First-principles data

hydroxylated (0001) surface of α-quartz SiO2 with 9.7 geminal Si-OH groups per nm², etch step (*O)2SiF2 + CHF3(g) → (*O)SiF3 + *OCHF2 (CHF3 breaking the Si-O back bond), 1.44 nm² cell; transition-state theory on HSE06-D3(BJ)//r²SCAN+rVV10 with a CCSD(T) cluster correction (remark: r2SCAN+rVV10 missed its lab check on barriers); log10 of the rate of crossing the barrier in s⁻¹ (from the gas at 1 Torr, per free site, 25 °C): -50.6; log10 of the rate of crossing the barrier in s⁻¹ (from the gas at 1 Torr, per free site, 250 °C): -28.8; log10 of the rate of crossing the barrier in s⁻¹ (from the gas at 1 Torr, per free site, 600 °C): -17.0; log10 of the rate constant of crossing the barrier in s⁻¹ (from the adsorbed state, 25 °C): -44.5; log10 of the rate constant of crossing the barrier in s⁻¹ (from the adsorbed state, 250 °C): -21.1; log10 of the rate constant of crossing the barrier in s⁻¹ (from the adsorbed state, 600 °C): -8.6
Si(100)-(2×1), with one H on each dimer atom, reaction Si-H* + Si2Cl6 → Si-Si(SiCl3)Cl2* + HCl (ligand exchange on a hydrogen-ended surface; SiCl3 = trichlorosilyl), 1.18 nm² cell; transition-state theory on rev-vdW-DF2//r²SCAN+rVV10 (remark: not checked against measurements); log10 of the rate of crossing the barrier in s⁻¹ (from the gas at 1 Torr, per free site, 100 °C): -16.6; log10 of the rate of crossing the barrier in s⁻¹ (from the gas at 1 Torr, per free site, 200 °C): -13.0; log10 of the rate of crossing the barrier in s⁻¹ (from the gas at 1 Torr, per free site, 300 °C): -10.5; log10 of the rate of crossing the barrier in s⁻¹ (from the gas at 1 Torr, per free site, 400 °C): -8.8; log10 of the rate constant of crossing the barrier in s⁻¹ (from the adsorbed state, 100 °C): -9.5; log10 of the rate constant of crossing the barrier in s⁻¹ (from the adsorbed state, 200 °C): -4.7